First-principles data

derived from HSE06, and from the study of self-trapping (r2SCAN, with the carrier's self-interaction removed), with any spin-orbit correction gives SrV<sub>2</sub>O<sub>6</sub> (space group Pnma, no. 62) a computed band gap (including any spin-orbit correction) minus the self-trapped hole level depth of 2.81 eV.
r2SCANh predicts that AgCu<sub>2</sub>AsTe<sub>4</sub> (space group I-42m, no. 121) has a theoretical density of 6.10 g/cm³ and a ΔE vs. competing phases of 7 meV per atom.
r2SCAN meta-GGA gives a dilute In dopant in Zr<sub>4</sub>BN<sub>3</sub> (space group Pm-3m, no. 221) a solution energy of In relative to its pure element of 4.46 eV, a solution energy of In at the solubility limit of 5.15 eV and a volume change per In solute atom of 2.6 Å^3.
r2SCAN meta-GGA predicts that Pd<sub>2</sub>AuSn<sub>2</sub> (space group P3m1, no. 156) has a bulk modulus B of 114 GPa.